formula; symmetry; case; method; remark; result
TiN; Fm-3m; free-standing [110] NW (diameter 0.75 nm), Ti7N7 per period, 14 atoms in total; RPBE on rescaled r²SCAN geometries; -; DOS at EF 0.400 states/(eV atom)
W; Im-3m; unsupported 0.73-nm-thick nanosheet with (111) faces, made, 8 monolayers; PBEsol on rescaled r²SCAN geometries; functionals differ widely on its moments; DOS at EF 1.57 states/(eV atom)
amorphous Al3Li; -; melt-quenched; r²SCAN on PBEsol geometries; a learned potential made the glass; "DOS at EF 0.35 states/(eV atom); energy above the Pm-3m crystal 0.107 eV/atom"
MoP; P-6m2; unsupported 1.13-nm-thick nanosheet with (11-20) faces, made, 7 monolayers; PBEsol on rescaled r²SCAN geometries; functionals differ widely on its moments; DOS at EF 0.726 states/(eV atom)
WC; P-6m2; unsupported 0.99-nm-thick nanosheet with (0001) faces, made, 7-atomic-layer slab with two W-terminated surfaces; PBEsol + non-self-consistent spin-orbit coupling on rescaled r²SCAN geometries; -; DOS at EF 0.251 states/(eV atom)
RuAl; Pm-3m; free-standing 0.49 nm diameter [110] nanowire, 6 atoms per repeat, as Al3Ru3; DFT-r2SCAN; "partly reconstructed from the ideal cut; magnetic here, unlike the bulk, perhaps spuriously; functionals differ widely on its moments; its moments gain little, and may vanish with more k-points"; DOS at EF 0.342 states/(eV atom)
TiSi2; Fddd; unsupported 1.98-nm-thick nanosheet with (111) faces, made, a < b < c, 32 atomic layers thick, both surfaces Si-terminated, cut 0.28 Å above the next Si plane; RPBE on rescaled r²SCAN geometries; partly reconstructed from the ideal cut; DOS at EF 0.477 states/(eV atom)
Ru; P63/mmc; randomly located nitrogen interstitial defects (N_i), c = 3.1/100 per lattice site; LDA on PBEsol geometries; -; DOS at EF 0.82 states/(eV atom)
Al; Fm-3m; randomly located oxygen interstitial defects (O_i), c = 5.8/100 per lattice site; r²SCAN on PBEsol geometries; -; DOS at EF 0.34 states/(eV atom)
Ru2Si; Pnma; unsupported 0.4-nm-thick nanosheet with (010) faces, made, 2 monolayers; DFT-r2SCAN; -; DOS at EF 0.378 states/(eV atom)
AlNi; Pm-3m; unsupported 3.04-nm-thick nanosheet with (110) faces, made, slab of 15 atomic layers, ordered H adlayer (8.6 atoms/nm²) on the top surface; PBEsol on rescaled r²SCAN geometries; -; Fermi-level DOS normalized per conductor atom 0.397 states/(eV atom)
TaC; Fm-3m; random substitution of tantalum by molybdenum, defect-to-lattice-site ratio 2.9:100, corresponding to 6% of the tantalum positions; DFT-PBEsol; -; DOS at EF 0.32 states/(eV atom)